Calculated properties

rVV10 predicts that monoclinic GeCl3F3Si [C2/m, #12] (remark: doubtful) has a direction-averaged hole mass mh (harmonic mean) of 1.571 m0.

r²SCAN gives Pb3HgTe4 [P-1] (P-1 order) (remark: doubtful: the gap is so narrow that the bands may be inverted) a direction-averaged hole mass mh (harmonic mean) of 0.364 m0.

HSE06+BSE gives PbZrO3 [R3c] a median photon energy hν for optical transitions of 6.157 eV.

HSE06+D3 gives triclinic C2H8ClNOGe [P-1, #2] (at 3 GPa) a calculated smallest valence-to-conduction band gap at the same k-point of 5.600 eV.

rev-vdW-DF2 predicts that orthorhombic gallium aluminum oxide GaAlO3 [Cmc21, #36] has a median photon energy hν for optical transitions of 10.27 eV.

r²SCAN predicts that a sheet of SnS2 has a calculated smallest valence-to-conduction band gap at the same k-point of 2.219 eV.

r2SCAN+D3(BJ) gives C6Cl4S4 [P21/c] (-1.2% uniaxial strain along [001]) a direction-averaged hole mass mh (harmonic mean) of 2.963 m0, a ΔE vs. the undeformed cell of -0.002 meV per atom and a uniaxial stress (+ tensile, − compressive) of -0.035 GPa.

MACE-MPA-0 (machine-learned potential) gives monoclinic zirconium tantalum carbide Zr3TaC2 [C2/m, #12] a polycrystalline shear modulus in the Voigt-Reuss-Hill approximation of 43.71 GPa, a Hill Young's modulus EH of 116.7 GPa, a maximum phonon frequency at Γ (simulation cell) of 564.6 1/cm, an isotropic Poisson ratio (VRH) of 0.335, a polycrystalline longitudinal sound velocity of 4.648 km s⁻¹ and a transverse sound velocity vt of the polycrystalline aggregate of 2.315 km s⁻¹.

GGA-PBEsol predicts that rhombohedral Li-Ni compound LiNi5 [R32, #155] has a density of electronic states g(E) within roughly 0.2 eV on either side of the Fermi level of 1.563 states/eV per atom, a near-EF spin polarization of -76.10 %, a maximum spin magnetic moment on a single atom of 0.598 Bohr magnetons and an E − E(P-62m) of -8.27 meV per atom.

PET-OMat-S (machine-learned potential) predicts that monoclinic MnGe7SeTe7 [Cm, #8] has a volume per atom of 27.2 Å³ per atom.

HSE predicts that trigonal AsAlNSb [P3m1, #156] has a calculated smallest valence-to-conduction band gap at the same k-point of 0.650 eV.

HSE predicts that orthorhombic Ta-Co-Ni-Al compound TaCoNiAl5 [Pmm2, #25] has an elastic Debye temperature θD of 478.3 K.